First-principles data

Formula & Space group & System & Theory & Perpendicular strain ε$_⊥$ along the (0001) normal [%] \\
\hline
BaPt$_5$ & No. 191 & biaxial ε$_∥$ = -0.5%, (0001) plane & r2SCAN & 0.408 \\